Calculated properties

CaHfBi (P4/nmm)
functional: r2SCAN+rVV10
modulus of rigidity: 37.4 GPa
Young's modulus E: 93.8 GPa
Poisson's ratio (μ): 0.25
density: 8.78 g/cm³
hydrostatic bulk modulus: 62.5 GPa
elastic anisotropy index Aᵁ: 0.60

KBa2InI6 (R3)
functional: r2SCAN+rVV10
K 3p orbital occupancy per atom: 6.0
K 3p-band center vs. VBM (occupied states): -13.32 eV
Ba 5p orbital occupancy per atom: 6.0
Ba 5p-band center vs. VBM (occupied states): -12.91 eV
In 5s orbital occupancy per atom: 2.0
In 5s-band center vs. VBM (occupied states): -2.43 eV

La4SiO8 (Pnma)
functional: DFT-r2SCAN
hole effective mass along the c axis: 1.3 mₑ
effective mass of holes in the b direction: 4.2 mₑ

La6Mg2CoNi (I4/m)
functional: DFT-r2SCAN
elastic stiffness C16: 0.4 GPa

Np2H2BrCl3 (Pm)
functional: r2SCAN+rVV10
magnetic moment: 0.0 Bohr magnetons per atom

CaYPtCu (Amm2)
functional: DFT-r2SCAN
remark: metallic, and in good metals electrons carry most of the heat
B/G: 2.51
vl: 3.83 km s⁻¹
sound velocity vT (shear mode): 1.96 km s⁻¹
mean sound speed: 2.19 km s⁻¹
TD: 231 K
κL,min: 0.54 W m-1 K-1

Sc2AuAs (Cmcm)
functional: DFT-r2SCAN
dNN(Sc–As): 2.64 Å
dNN(Sc–Au): 2.78 Å

Sr2CrO4Cl (Pbcm)
functional: r2SCAN+U
linear pressure coefficient of Eg: 5.0 meV/GPa
theoretical volumetric deformation potential of the energy gap: -0.27 eV
theoretical slope of the minimum direct gap vs. ln(V/V0): 0.01 eV
fractional change in magnetic moment per fractional change in volume: 0.10
hydrostatic bulk modulus: 54.1 GPa